With r2SCAN, we obtain for Sr$_2$IrIn [Amm2] an enthalpy of formation of -0.33 eV per atom.
With r2SCAN, we obtain for Y$_2$MnAlC [P4/mmm] an enthalpy of formation of -0.43 eV per atom.
Calculations on TiO [P$\bar{6}$m2] with r2SCAN+U yield an enthalpy of formation of -2.52 eV per atom. Measurements on TiO (phase not stated) find a formation enthalpy of -543 kJ/mol, or -2.81 eV/atom (298 K).
Calculations on Mn3Ga [P4mm] with r2SCAN yield an enthalpy of formation of -0.12 eV per atom.